Calculated properties

Q: What does r²SCAN+rVV10 give for a shorted capacitor of polar (Pca21) HfO2 (001) between Mo(110) electrodes (8 cation planes thick, bcc Mo strained to fit the film, abrupt single-domain model, polarization counted from cubic fluorite, with 1/2 H added for each outermost cation at its top interface, polarized toward the top interface, at the interface that the polarization points away from) (remark: not checked against measurements)?
A: The areal density of contacts from the film's O to the electrode's Mo is 19.1 per nm², the shortest length of contacts from the film's O to the electrode's Mo is 2.06 Å, the mean length of contacts from the film's O to the electrode's Mo is 2.19 Å, the areal density of contacts from the film's Hf to the electrode's Mo is 28.0 per nm², the shortest length of contacts from the film's Hf to the electrode's Mo is 2.94 Å and the mean length of contacts from the film's Hf to the electrode's Mo is 3.43 Å.